DFT results

Q: What does GFN1-xTB (tight binding) give for SnGe (space group P63/mmc) (remark: doubtful: it relaxed to a cell whose proportions differ from the given one's by over 8%)?
A: The total-energy difference E − E_P2/c is -29.21 meV atom⁻¹.

Task: estimate the LDA result for CoFe (space group R-3m) (remark: doubtful).
Answer: total-energy difference E − E_P2/c -91.11 meV atom⁻¹

Task: estimate the GGA-PBE result for yttrium orthoniobate (space group P2/c) (started as Pc).
Answer: total-energy difference E − E_P2/c 0.00 meV atom⁻¹